{"compound": "amorphous SiO2 surface with an OH density of 4.1 nm⁻²", "system": "reaction MoF6 → MoF5* + F* at a full inhibitor layer of bis(dimethylamino)dimethylsilane (bound by SiMe2(NMe2)2 + H* → SiC4H12N* + C2H7N; 2.1 per nm²), less one molecule per cell,, A = 1.45 nm², P = 10 Pa", "method": "transition-state theory on optB88-vdW//r2SCAN+rVV10", "remark": "not checked against measurements; its electronic state is in doubt; one patch of a glass that a learned potential made; the reference layer relaxed to a lower form; the slab has a lower form; with estimated vibrations", "base-10 logarithm of the unimolecular rate constant from the adsorbed state in s⁻¹ at 400 °C": -0.5}